the Ba-Au-In compound Ba2Au5In3 (Ibam, no. 72) was studied in r2SCAN, where its number of electrons in occupied 5p states per Ba atom equals 6.0, its mean energy of the filled barium 5p states measured from the Fermi level equals -13.93 eV, its number of electrons in occupied 5d states per Au atom equals 9.7, its mean energy of the filled gold 5d states measured from the Fermi level equals -4.59 eV, its number of electrons in occupied 5s states per In atom equals 1.5 and its mean energy of the filled indium 5s states measured from the Fermi level equals -5.58 eV. Y2Ni4AsP3 (P-4m2) was studied in r2SCAN, where its plasma frequency ω_p equals 3.89 eV, its square root of the mean-square Fermi velocity equals 5.12 ×10⁵ m/s, its ρ·λ equals 17.6 ×10⁻¹⁶ Ω m², its min. plasma freq. equals 3.00 eV, its maximum plasma frequency equals 4.27 eV and its resistivity × MFP along the best axis equals 14.4 ×10⁻¹⁶ Ω m². Within r2SCAN, MgGeP (R-3m, no. 166) is found to have a L* of 60, an a* coordinate in CIELAB color space of -3, a CIELAB yellow-blue coordinate b* of -6 and a CIELAB chroma C* of 6. the V-Fe-Co-Sn compound VFeCoSn (F-43m, no. 216) was studied in r2SCAN, where its L* equals 78, its a* coordinate in CIELAB color space equals 1, its CIELAB yellow-blue coordinate b* equals -1 and its CIELAB chroma C* equals 2. Within r2SCAN+rVV10, La4SbAsSe2 (P2/m, no. 10) is found to have a plasma frequency ω_p of 3.63 eV, a square root of the mean-square Fermi velocity of 6.19 ×10⁵ m/s, a ρ·λ of 24.1 ×10⁻¹⁶ Ω m², a min. plasma freq. of 3.43 eV, a maximum plasma frequency of 3.85 eV and a resistivity × MFP along the best axis of 21.8 ×10⁻¹⁶ Ω m². the Pd-Cu-In compound Pd9CuIn2 (P4/mmm, no. 123) was studied in r2SCAN, where its atomic volume equals 15.4 Å³/atom. RbNa2CrO4 (I-42m) was studied in r2SCAN+U, where its effective mass of electrons equals 5.10 m₀. Sr2BiGaS5 (Cmc21) was studied in r2SCAN+rVV10, where its number of electrons in occupied 3p states per S atom equals 5.0 and its VBM-referenced center of mass of the occupied S 3p partial DOS equals -2.10 eV.